the intermediate in the aqueous cleavage of the Si-C bond of Si(OSiH3)2(OH)-CH3 (a cluster model of a low-k organosilicate) by water (helped by ethylenediamine), 3 further explicit waters, etchant at 1 mol/L, associative path; at this point: adduct by ωB97M-V/SMD//B3LYP-D4 -> Si-C Wiberg bond order (bond to the leaving group) 0.76, intrinsic atomic orbital charge on the central Si 1.75 e, intrinsic atomic orbital charge on the leaving C -0.92 e
aqueous SiF3-C≡CH, starting species, no attack yet on the dash-marked bond by ωB97M-V/SMD//B3LYP-D4 -> Si-C Wiberg bond order (bond to the leaving group) 0.79, intrinsic atomic orbital charge on the central Si 2.06 e, intrinsic atomic orbital charge on the leaving C -0.56 e, HOMO energy -11.396 eV, LUMO energy (may be a diffuse state) 0.870 eV